{"formula": "NpBaNaBr6", "sg": "P-31c", "xc": "r²SCAN+U", "magnitude of the Ba quadrupole coupling constant [MHz]": 0.498, "frequency of the uppermost Ba NQR line [MHz]": 0.249, "main component V_zz of the EFG tensor at Br [×10²¹ V/m²]": 8.14, "quadrupole asymmetry parameter for bromine": 0.84, "magnitude of the Br quadrupole coupling constant [MHz]": 60.7, "frequency of the uppermost Br NQR line [MHz]": 33.8}
{"formula": "W4Nb5", "sg": "I4/mmm", "xc": "r2SCAN meta-GGA", "electronic density of states N(E_F) with SO coupling [per eV per atom]": 0.67, "cohesive energy per atom with spin-orbit coupling (SOC) [eV atom⁻¹]": 6.94}
{"formula": "CoNi2TeO6", "sg": "R3", "xc": "r²SCAN+U", "Pugh ratio (K/G)": 2.30, "longitudinal elastic wave velocity (v_l) [km/s]": 6.66, "transverse acoustic velocity [km/s]": 3.49, "mean sound velocity v_m [km/s]": 3.90, "T_D [K]": 530, "minimum lattice thermal conductivity [W/mK]": 1.6}
{"formula": "Nb2GaSb3", "sg": "P-4m2", "xc": "r2SCAN meta-GGA", "modulus of rigidity [GPa]": 84.0, "elastic modulus [GPa]": 205, "Poisson coefficient": 0.22, "density [g/cm^3]": 8.40, "bulk modulus −V(∂P/∂V) [GPa]": 122, "A^U": 0.16}